Task: estimate the r²SCAN result for Pb₄SSe₃ (C2/m, no. 12).
Answer: atomic volume 28.8 Å³/atom

Task: estimate the GGA-PBE result for Ag₆AlSb (Pmm2, no. 25).
Answer: atomic volume 18.7 Å³/atom